Calculations on interstitial Ta in 4H-SiC (P63mc) (4H polytype, charge +2, spin 1/2, about Cs symmetry, nucleus: C with 4 Si at 1.84 to 1.89 Å, 3.96 Å from the atom with the most spin, mean of 2 alike) with DFT-HSE06 yield an isotropic HFCC for ¹³C of 17.5 MHz, an anisotropic ¹³C HFC A<sub>aniso</sub> (A∥ = A<sub>iso</sub> + 2A_aniso) of 1.40 MHz, a Voronoi spin population of the atom of 0.013 electrons, a s-projected spin magnetization within the atom's PAW sphere of 0.003 electrons and a PAW-sphere p spin population of the atom of 0.006 electrons.
Calculations on Cr on a lattice site in C (Fd-3m) (charge -1, spin 1/2, about D2d symmetry, nucleus: C with 4 C at 1.54 to 1.56 Å, 2.96 Å from the atom with the most spin, mean of 4 alike) with PBEsol on HSE06 geometries yield an isotropic HFCC for ¹³C of 0.80 MHz, an anisotropic ¹³C HFC A<sub>aniso</sub> (A∥ = A<sub>iso</sub> + 2A_aniso) of 0.85 MHz and a Voronoi spin population of the atom of 0.001 electrons.